{"compound": "MgNScZr2", "space_group": "P4/mmm", "system": "(001) in-plane biaxial strain of +1.6%", "method": "DFT-PBEsol", "remark": "without LO-TO splitting", "highest phonon wavenumber at q = 0 (without LO–TO splitting) [cm-1]": 544}
{"compound": "Br5ClCs2Pb", "space_group": "I4mm", "method": "DFT-PBEsol", "remark": "without LO-TO splitting", "highest phonon wavenumber at q = 0 (without LO–TO splitting) [cm-1]": 232}
{"compound": "Ag2In2SSe3", "space_group": "Pm", "system": "uniaxially strained by -1% along [010]", "method": "DFT-r2SCAN", "remark": "without LO-TO splitting", "highest phonon wavenumber at q = 0 (without LO–TO splitting) [cm-1]": 343}
{"compound": "AlGa3P4", "space_group": "P3m1", "method": "DFT-r2SCAN", "remark": "without LO-TO splitting", "highest phonon wavenumber at q = 0 (without LO–TO splitting) [cm-1]": 451}
{"compound": "HfZrMoRh", "space_group": "F-43m", "method": "DFT-r2SCAN", "remark": "without LO-TO splitting", "highest phonon wavenumber at q = 0 (without LO–TO splitting) [cm-1]": 193}
{"compound": "Al3Co2Pd", "space_group": "P4/mmm", "method": "AM05", "remark": "without LO-TO splitting", "highest phonon wavenumber at q = 0 (without LO–TO splitting) [cm-1]": 391}
{"compound": "CoWF6", "space_group": "R-3", "method": "DFT-PBEsol", "remark": "without LO-TO splitting", "highest phonon wavenumber at q = 0 (without LO–TO splitting) [cm-1]": 579}
{"compound": "CuNb", "space_group": "P4/mmm", "method": "BEEF-vdW", "remark": "without LO-TO splitting", "highest phonon wavenumber at q = 0 (without LO–TO splitting) [cm-1]": 228}
{"compound": "AsFO", "space_group": "P2_1", "method": "rVV10", "remark": "without LO-TO splitting", "highest phonon wavenumber at q = 0 (without LO–TO splitting) [cm-1]": 721}
{"compound": "Co3Si", "space_group": "Pm-3m", "system": "(111) in-plane biaxial strain of +1.5%", "method": "DFT-HSE06", "remark": "without LO-TO splitting", "highest phonon wavenumber at q = 0 (without LO–TO splitting) [cm-1]": 304}
{"compound": "Ga2PoTe4", "space_group": "I4/m", "method": "DFT-PBEsol", "remark": "without LO-TO splitting", "highest phonon wavenumber at q = 0 (without LO–TO splitting) [cm-1]": 227}
{"compound": "MoO6W", "space_group": "R3m", "method": "DFT-HSE06", "remark": "without LO-TO splitting", "highest phonon wavenumber at q = 0 (without LO–TO splitting) [cm-1]": 1092}